DFT results

Task: estimate the PET-OMat-S (machine-learned potential) result for Al6 Cu2 Pt1 [P-3m1].
Answer: heat of formation -0.4 eV/atom

Q: What does DFT (LDA) give for B3 Ga1 N2 P2 [Pmm2] (remark: doubtful: it includes the strain energy of another functional's geometry)?
A: The heat of formation is -0.2 eV/atom.

Q: What does DFT (PBE) give for Pb2ZrHfSe6 [Cm]?
A: The heat of formation is -0.9 eV/atom.

Task: estimate the AM05 result for GeSb2S4 [I-4m2].
Answer: heat of formation -0.1 eV/atom